Q: What does ωB97M-V//ωB97X-D3(BJ) give for the vapor-phase abstraction reaction of Ga(C2H5)3 with bromine atoms producing Ga(C2H4)(C2H5)2 and HBr?
A: The ΔH of reaction at 298 K is 14.0 kJ mol⁻¹, the Gibbs free energy of the products relative to the reactants at 100 °C and 1 bar is 5.5 kJ mol⁻¹, the Gibbs free energy of the products relative to the reactants at 200 °C and 1 bar is 2.4 kJ mol⁻¹, the Gibbs free energy of the products relative to the reactants at 300 °C and 1 bar is -1.0 kJ mol⁻¹ and the Gibbs free energy of the products relative to the reactants at 400 °C and 1 bar is -4.4 kJ mol⁻¹.

Task: estimate the PBE0-D3(BJ)//ωB97X-D3(BJ) result for the gas-phase silylation ReCl5 + SiHCl3 → Re(SiCl3)Cl4 + HCl (remark: not checked against measurements; strong spin-orbit coupling is left out; an atom bridges the metal and another atom in the product).
Answer: ΔH of reaction at 298 K 42.1 kJ mol⁻¹

Task: estimate the ωB97M-V//ωB97X-D3(BJ) result for the gas-phase reaction of Ru(dmbd)(CO)2 with PH3 yielding RuH(dmbd)(PH2)(CO)2 via oxidative addition (dmbd: 2,3-dimethylbutadiene) (remark: this method missed its lab check on transition metals' reaction enthalpies; a species has a lower, rearranged form).
Answer: ΔH of reaction at 298 K -60.1 kJ mol⁻¹, Gibbs free energy of the products relative to the reactants at 100 °C and 1 bar 0.7 kJ mol⁻¹, Gibbs free energy of the products relative to the reactants at 200 °C and 1 bar 16.7 kJ mol⁻¹, Gibbs free energy of the products relative to the reactants at 300 °C and 1 bar 32.6 kJ mol⁻¹ and Gibbs free energy of the products relative to the reactants at 400 °C and 1 bar 48.1 kJ mol⁻¹

Task: estimate the PBE0-D3(BJ)//ωB97X-D3(BJ) result for the gas-phase reaction Ru(cyclo[CHCHCHCHN])(EtCp) + Si(OH)3(Si(OH)3) → Ru(Si(OH)3)(EtCp) + Si(OH)3(cyclo[NCHCHCHCH]) (second reactant: a molecular model of an oxygen vacancy, which is an Si-Si bond; surface modeled: silica) (remark: not checked against measurements; the new group bends back onto the metal, which a surface may not allow).
Answer: ΔH of reaction at 298 K 142.8 kJ mol⁻¹

Q: What does PBE0-D3(BJ)//ωB97X-D3(BJ) give for the gas-phase abstraction MoCl5 + GeH3 → MoCl4 + GeH3Cl (remark: the same calculation in ωB97M-V missed its lab check on transition metals' reaction enthalpies)?
A: The ΔH of reaction at 298 K is -226.1 kJ mol⁻¹.

Task: estimate the ωB97M-V//ωB97X-D3(BJ) result for the gas-phase protolysis Mo((CH3)3CN)2Cl2 + HI → Mo((CH3)3CN)2ClI + HCl (remark: this method missed its lab check on transition metals' reaction enthalpies).
Answer: ΔH of reaction at 298 K -6.1 kJ mol⁻¹, Gibbs free energy of the products relative to the reactants at 100 °C and 1 bar -5.7 kJ mol⁻¹, Gibbs free energy of the products relative to the reactants at 200 °C and 1 bar -5.5 kJ mol⁻¹, Gibbs free energy of the products relative to the reactants at 300 °C and 1 bar -5.2 kJ mol⁻¹ and Gibbs free energy of the products relative to the reactants at 400 °C and 1 bar -4.8 kJ mol⁻¹

Task: estimate the ωB97M-V//ωB97X-D3(BJ) result for gas-phase ligand exchange between MoH(O)2Cl and SiH4 to form MoH2(O)2 and SiH3Cl (remark: not checked against measurements).
Answer: ΔH of reaction at 298 K 59.2 kJ mol⁻¹, Gibbs free energy of the products relative to the reactants at 100 °C and 1 bar 56.9 kJ mol⁻¹, Gibbs free energy of the products relative to the reactants at 200 °C and 1 bar 56.3 kJ mol⁻¹, Gibbs free energy of the products relative to the reactants at 300 °C and 1 bar 55.7 kJ mol⁻¹ and Gibbs free energy of the products relative to the reactants at 400 °C and 1 bar 55.1 kJ mol⁻¹

Task: estimate the ωB97M-V//ωB97X-D3(BJ) result for the gas-phase oxidative addition Pt(CH3)2(cod) + H2S → PtH(CH3)2(cod)(SH) (cod: 1,5-cyclooctadiene) (remark: this method missed its lab check on transition metals' reaction enthalpies; the path may end in a higher isomer of the product).
Answer: ΔH of reaction at 298 K 25.6 kJ mol⁻¹, Gibbs free energy of the products relative to the reactants at 100 °C and 1 bar 84.0 kJ mol⁻¹, Gibbs free energy of the products relative to the reactants at 200 °C and 1 bar 99.8 kJ mol⁻¹, Gibbs free energy of the products relative to the reactants at 300 °C and 1 bar 115.4 kJ mol⁻¹ and Gibbs free energy of the products relative to the reactants at 400 °C and 1 bar 130.8 kJ mol⁻¹

Task: estimate the PW6B95-D3(BJ)//ωB97X-D3(BJ) result for the gas-phase protolysis HfCl4 + (CH3)2NNH2 → Hf(CH3N(CH3)NH)Cl3 + HCl (remark: the same calculation in ωB97M-V missed its lab check on transition metals' reaction enthalpies).
Answer: ΔH of reaction at 298 K 12.1 kJ mol⁻¹

Task: estimate the r2SCAN-D4//ωB97X-D3(BJ) result for the protonolysis reaction WO(NH2)3F(g) + NH3(g) → WO(NH2)4(g) + HF(g) (remark: the same calculation in ωB97M-V missed its lab check on transition metals' reaction enthalpies).
Answer: ΔH of reaction at 298 K 119.5 kJ mol⁻¹

Task: estimate the PBE0-D3(BJ)//ωB97X-D3(BJ) result for the protonolysis reaction MoH3Cl(g) + H2(g) → MoH4(g) + HCl(g) (remark: the same calculation in ωB97M-V missed its lab check on transition metals' reaction enthalpies).
Answer: ΔH of reaction at 298 K 145.1 kJ mol⁻¹

Q: What does ωB97M-V//ωB97X-D3(BJ) give for the gas-phase protolysis Rh(NH2)2F4 + NH3 → Rh(NH2)3F3 + HF (remark: this method missed its lab check on transition metals' reaction enthalpies; spin-contaminated)?
A: The ΔH of reaction at 298 K is -29.2 kJ mol⁻¹, the Gibbs free energy of the products relative to the reactants at 100 °C and 1 bar is -29.0 kJ mol⁻¹, the Gibbs free energy of the products relative to the reactants at 200 °C and 1 bar is -28.9 kJ mol⁻¹, the Gibbs free energy of the products relative to the reactants at 300 °C and 1 bar is -28.9 kJ mol⁻¹ and the Gibbs free energy of the products relative to the reactants at 400 °C and 1 bar is -29.0 kJ mol⁻¹.

Task: estimate the PBE0-D3(BJ)//ωB97X-D3(BJ) result for the gas-phase protolysis TaH3F2 + H2 → TaH4F + HF (remark: the same calculation in ωB97M-V missed its lab check on transition metals' reaction enthalpies).
Answer: ΔH of reaction at 298 K 217.2 kJ mol⁻¹

Task: estimate the r2SCAN-D4//ωB97X-D3(BJ) result for the gas-phase ligand exchange Rh(hfac)(CO)2 + BH3 → RhH(CO)2 + BH2OC(CF3)(CHC(CF3)(O)) (hfac: hexafluoroacetylacetonate) (remark: not checked against measurements).
Answer: ΔH of reaction at 298 K 14.8 kJ mol⁻¹

Task: estimate the PBE0-D3(BJ)//ωB97X-D3(BJ) result for the gas-phase ligand exchange SiH2Br2 + AlH3 → SiH3Br + AlH2Br (remark: not checked against measurements).
Answer: ΔH of reaction at 298 K -73.8 kJ mol⁻¹

Q: What does r2SCAN-D4//ωB97X-D3(BJ) give for the gas-phase ligand exchange Zn(C2H5)2 + Al(N(CH3)2)3 → Zn(N(CH3)2)(C2H5) + Al(N(CH3)2)2(C2H5) (remark: not checked against measurements)?
A: The ΔH of reaction at 298 K is 47.9 kJ mol⁻¹.